orthorhombic Al2CoSi in P212121, orthorhombic by r2SCAN meta-GGA → E_form -0.3 eV atom⁻¹
Mg4BeSi5F30 in P1 by r2SCAN meta-GGA → total magnetic moment per atom 0.0 μ_B/atom
tetragonal BiIn in P42/mnm, tetragonal by r²SCAN+rVV10 → E_form 0.0 eV atom⁻¹
monoclinic AlBiPtSe4 in Cm, monoclinic by r²SCAN+rVV10 → E_form -0.6 eV atom⁻¹
orthorhombic Ba3P4Sc2 in Pnna, orthorhombic by r2SCAN meta-GGA → ρ 3.75 g/cc, decomposition energy (negative if stable) 94 meV atom⁻¹, E_coh 4.44 eV atom⁻¹
Mg3GeO5 in P63/mmc by r2SCAN meta-GGA → E_form -2.4 eV atom⁻¹
(1 1 0)-oriented tetragonal Mn4Si2Zr surface in P42/mnm, tetragonal by r2SCAN meta-GGA → surface formation energy 2.0 J/m^2
monoclinic GeO2Rb2S in C2/c, monoclinic by r²SCAN+rVV10 → mean atomic volume 20 Å^3/atom
tetragonal BaFSc in I4/mmm, tetragonal by r2SCAN meta-GGA → E_form -1.8 eV atom⁻¹
trigonal F9NO11Zr7 in P3c1, trigonal by HSE06 hybrid DFT → E_form -3.2 eV atom⁻¹
orthorhombic CoFe3In3O12Sn in Cmc21, orthorhombic by r²SCAN+U → ρ 6.18 g/cc, decomposition energy (negative if stable) 29 meV atom⁻¹
cubic F6InLu in Fm-3m, cubic by r2SCAN meta-GGA → ρ 4.52 g/cc, decomposition energy (negative if stable) 41 meV atom⁻¹, E_coh 5.06 eV atom⁻¹
monoclinic Au6Ti in C2/m, monoclinic by r2SCAN meta-GGA → largest local moment 0.59 μ_B, μ0M 0.00 T, abs((N_↑ − N_↓)/(N_↑ + N_↓)) at EF 0.00 %, energy of the lowest non-ferromagnetic order relative to the ferromagnetic state -6 meV per magnetic atom
monoclinic Ca3O4Sn in P21/m, monoclinic by r2SCAN meta-GGA → total magnetic moment per atom 0.0 μ_B/atom
tetragonal CoCuFeN4NiSr2 in P4mm, tetragonal by r2SCAN meta-GGA → ρ 5.61 g/cc, decomposition energy (negative if stable) 52 meV atom⁻¹, E_coh 4.46 eV atom⁻¹, DOS at the Fermi level 0.31 per eV per atom
Fe3In2O6 in P-1 by r²SCAN+U → largest local moment 3.40 μ_B, μ0M 0.00 T, energy of the lowest non-ferromagnetic order relative to the ferromagnetic state -14 meV per magnetic atom